Calculated properties

monoclinic zirconia in P2₁/c, N-Al pair (NO–AlZr), charge +1, spin 1/2, on the O site with 3 Zr at a mean 2.09 Å, about C1 symmetry, nucleus: Zr with 6 O at 2.03 to 2.30 Å and 1 N at 2.24 Å, 2.24 Å from the atom with the most spin by DFT-HSE06 (remark: this charge is never the stable one; the isotropic part is numerically unsure by about 3 MHz; the isotropic part lacks core polarization) → isotropic ⁹¹Zr hyperfine coupling a 7.87 MHz
HfZrO₄ (HZO) in Pc, Ta-Sc pair (TaHf–ScHf), polar orthorhombic phase, Hf and Zr in alternate (001) planes, charge -1, spin 1/2, about C1 symmetry, nucleus: Zr with 7 O at 2.04 to 2.26 Å, 3.44 Å from the atom with the most spin by r2SCAN on HSE06 geometries (remark: hardly checked against measurements for such a metal; the isotropic part is numerically unsure by about 3 MHz; the isotropic part lacks core polarization; in a test radical the isotropic part was over 25% off the all-electron value) → isotropic ⁹¹Zr hyperfine coupling a -6.48 MHz